First-principles data

tantalum-yttrium-tungsten-silicon glass (47 at.% Ta, 15 at.% Y, 6 at.% W and 32 at.% Si) | r2SCAN meta-GGA (remark: a learned potential made the glass) | density 10.60 g/cm^3 | mean coordination number ⟨r⟩ 11.9 | mean bond length ⟨d⟩ 2.963 angstrom | formation energy relative to the pure elements -0.238 eV per atom
Si<sub>23.6</sub>Y<sub>15.8</sub>O<sub>40</sub>N<sub>20.6</sub> glass | r2SCAN+rVV10 (remark: a learned potential made the glass) | density 3.804 g/cm^3 | elastic modulus 116 GPa | mean cation coordination number 4.97 | mean bond length ⟨d⟩ 2.026 angstrom | formation energy relative to the pure elements -2.65 eV per atom
Co<sub>9</sub>Zr glass | r2SCAN meta-GGA (remark: a learned potential made the glass) | density 8.598 g/cm^3 | mean bond length ⟨d⟩ 2.578 angstrom | formation energy relative to the pure elements 0.0192 eV per atom
amorphous Fe42B31Co14P13 | r2SCAN meta-GGA (remark: a learned potential made the glass) | density 6.743 g/cm^3 | mean coordination number ⟨r⟩ 11.0 | mean bond length ⟨d⟩ 2.347 angstrom | formation energy relative to the pure elements -0.0667 eV per atom
(Zr<sub>0.74</sub>Si<sub>0.26</sub>)O<sub>2</sub> glass | r2SCAN+rVV10 (remark: a learned potential made the glass) | density 4.602 g/cm^3 | elastic modulus 105 GPa | mean cation coordination number 5.74 | mean bond length ⟨d⟩ 2.041 angstrom | formation energy relative to the pure elements -3.45 eV per atom
germanium-phosphorus-tellurium glass (42 at.% Ge, 14 at.% P and 44 at.% Te) | r2SCAN+rVV10 (remark: a learned potential made the glass) | density 5.214 g/cm^3 | elastic modulus 31.3 GPa | mean coordination number ⟨r⟩ 2.97 | mean bond length ⟨d⟩ 2.612 angstrom | formation energy relative to the pure elements 0.0790 eV per atom
Si<sub>12</sub>Sr<sub>11.1</sub>Al<sub>9.9</sub>Zr<sub>9.9</sub>O<sub>32</sub>N<sub>25.1</sub> glass | r2SCAN+rVV10 (remark: a learned potential made the glass) | density 4.006 g/cm^3 | elastic modulus 104 GPa | mean cation coordination number 5.03 | mean bond length ⟨d⟩ 2.149 angstrom | formation energy relative to the pure elements -2.41 eV per atom
Al-Si-O glass (cation ratio Al:Si = 51:49) | r2SCAN+rVV10 (remark: a learned potential made the glass) | density 2.629 g/cm^3 | elastic modulus 90.9 GPa | mean cation coordination number 4.19 | mean bond length ⟨d⟩ 1.716 angstrom | formation energy relative to the pure elements -3.04 eV per atom
germanium-arsenic-tellurium glass (29 at.% Ge, 5 at.% As and 66 at.% Te) | r2SCAN+rVV10 (remark: a learned potential made the glass) | density 5.361 g/cm^3 | elastic modulus 20.6 GPa | mean coordination number ⟨r⟩ 2.72 | mean bond length ⟨d⟩ 2.671 angstrom | formation energy relative to the pure elements 0.0664 eV per atom
amorphous Zr51N39Ni10 | r2SCAN meta-GGA (remark: a learned potential made the glass) | density 6.566 g/cm^3 | mean coordination number ⟨r⟩ 9.41 | mean bond length ⟨d⟩ 2.712 angstrom | formation energy relative to the pure elements -1.25 eV per atom
amorphous As8Te64Se28 | r2SCAN+rVV10 (remark: a learned potential made the glass) | density 5.363 g/cm^3 | elastic modulus 18.2 GPa | mean coordination number ⟨r⟩ 2.26 | mean bond length ⟨d⟩ 2.691 angstrom | formation energy relative to the pure elements 0.0959 eV per atom
Si-Zn-O glass (cation ratio Si:Zn = 60:40) | r2SCAN+rVV10 (remark: a learned potential made the glass) | density 3.231 g/cm^3 | elastic modulus 67.7 GPa | mean cation coordination number 4.03 | mean bond length ⟨d⟩ 1.768 angstrom | formation energy relative to the pure elements -2.52 eV per atom